{"compound": "gas-phase dissociative ionization e⁻ + GeHEt → GeEt + H⁺ + 2 e⁻", "method": "PBE0-D3(BJ)//ωB97X-D3(BJ)", "remark": "not checked against measurements", "thermochemical threshold energy at 0 K [eV]": 16.43}
{"compound": "CH3 adsorbed on Co/Si-terminated CoSi2(110)", "system": "cell cross-section 1.21 nm^2", "method": "optB88-vdW//rev-vdW-DF2", "remark": "not checked against measurements", "mean adsorption energy per adsorbate (negative if bound) (0.8 per nm²) [eV]": -2.28, "mean adsorption energy per adsorbate (negative if bound) (3.3 per nm²) [eV]": -2.18, "mean adsorption energy per adsorbate (negative if bound) (4.9 per nm²) [eV]": -2.17, "mean adsorption energy per adsorbate (negative if bound) (6.6 per nm²) [eV]": -2.11, "mean adsorption energy per adsorbate (negative if bound) (8.2 per nm²) [eV]": -2.02, "mean adsorption energy per adsorbate (negative if bound) (9.9 per nm²) [eV]": -1.94}
{"compound": "amorphous In-Zn oxide (In:Zn = 1:5)", "method": "HISS", "remark": "a learned potential made the glass; larger cells give narrower gaps", "theoretical gap with tail states [eV]": 2.93}
{"compound": "a rearranged form of bare monoclinic HfO2(001), after replacing 8.5 O per nm² by S", "system": "1.05 nm² cell", "method": "HSE06//r2SCAN+rVV10", "remark": "a rebuilt layer, which a real surface needn't reach", "shift of the vacuum level from the unmodified surface (against the potential deep in the slab) [eV]": 0.92}
{"compound": "monoclinic ZrO2", "space_group": "P21/c", "system": "C on O's site next to C on O's site, charge +2, on the O site with 3 Zr at 2.05 to 2.16 Å", "method": "r²SCAN", "remark": "such values missed their lab check, which had only other elements", "initial-state Zr 3d binding-energy shift from the perfect crystal (one atom 2.3 Å from the defect's centre) [eV]": 0.45, "initial-state Zr 3d binding-energy shift from the perfect crystal (mean over 2 atoms 2.9 Å from the defect's centre) [eV]": 0.39, "initial-state Zr 3d binding-energy shift from the perfect crystal (one atom 3.0 Å from the defect's centre, the lower in value of 2 sorts there) [eV]": 0.42, "initial-state Zr 3d binding-energy shift from the perfect crystal (one atom 3.0 Å from the defect's centre, the higher in value of 2 sorts there) [eV]": 0.62, "initial-state Zr 3d binding-energy shift from the perfect crystal (one atom 3.3 Å from the defect's centre) [eV]": 0.56}
{"compound": "β-ZrF4 (100) facet", "system": "reaction Zr* + 4 F* + 2 CO(g) → Zr vacancy + ZrF4(CO)2(g) at a top Zr atom (originally bonded to 6 F), 1.54 nm^2 surface supercell", "method": "RPBE//r2SCAN+rVV10", "remark": "not checked against measurements", "overall reaction energy per atom removed [eV]": 0.51}
{"compound": "monoclinic Ga2O3", "system": "Sn–vacancy defect pair (SnGa–VGa), most stable configuration of each charge state", "method": "HSE06", "remark": "its two charges lie on unlike sites or axes; not checked against measurements", "transition level above valence band (0/-2) [eV]": 1.75, "pressure coefficient of the transition level's height above the valence band (0/-2) [meV/GPa]": 16, "pressure coefficient of the transition level's depth below the conduction band (0/-2) [meV/GPa]": 30}
{"compound": "gaseous Al(acac)3", "system": "name: tris(acetylacetonato)aluminium", "method": "ωB97X-D3(BJ)", "Hirshfeld charge on the Al atom [e]": 0.45, "Hirshfeld charge on each acetylacetonato ligand [e]": -0.15}